Calculated properties

DFT (PBEsol) predicts that a neutral hydrogen interstitial defect in Pb$_{3}$Sn$_{2}$HgTe$_{6}$ [#6] (24-atom cell) has a largest shift of a host atom of 0.222 Å.
DFT (r2SCAN) predicts that a neutral Sn interstitial in Au3Ag7Sn [P3m1] (33-atom cell) has a largest shift of a host atom of 2.713 Å.
DFT (r2SCAN) gives a neutral native lithium interstitial in Na$_{2}$LiRhH$_{6}$ [#164] (60-atom cell) a largest shift of a host atom of 1.524 Å.
r²SCAN+rVV10 predicts that a neutral Co interstitial in CoTeBr [C2/m] (36-atom cell) (remark: doubtful) has a largest shift of a host atom of 0.133 Å.
DFT (r2SCAN) predicts that a neutral native scandium interstitial in ScPtGe [#62] (24-atom cell) (remark: doubtful: the cell, or its vacuum, may be too small for this result) has a largest shift of a host atom of 0.858 Å.
hybrid DFT (HSE06) predicts that a neutral native silicon interstitial in Rb$_{2}$SiAs$_{2}$ [#72] (30-atom cell) has a largest shift of a host atom of 1.151 Å.
DFT (r2SCAN) gives a neutral sulfur antisite on the selenium site in Ba$_{2}$TaS$_{2}$Se$_{2}$ [#139] (35-atom cell) a largest shift of a host atom of 0.098 Å.
DFT (r2SCAN) predicts that a neutral native selenium interstitial in YAgSeTe [#35] (32-atom cell) has a largest shift of a host atom of 1.534 Å.
DFT (r2SCAN) predicts that a neutral oxygen interstitial defect in SrAg$_{4}$Ge$_{2}$ [#10] (28-atom cell) has a largest shift of a host atom of 0.205 Å.
DFT (r2SCAN) gives a neutral native fluorine interstitial in CsSc$_{2}$F$_{7}$ [#65] (30-atom cell) a largest shift of a host atom of 0.918 Å.
DFT (r2SCAN) predicts that a neutral lithium interstitial defect in SrScAgSSe$_{2}$ [#63] (36-atom cell) has a largest shift of a host atom of 0.404 Å.
DFT (r2SCAN) predicts that a neutral helium interstitial defect in Cu$_{2}$InO$_{4}$ [#88] (28-atom cell) has a largest shift of a host atom of 0.294 Å.